Task: estimate the r²SCAN+rVV10 result for K2YGaBr6 [R3].
Answer: atomic volume 35 A^3/atom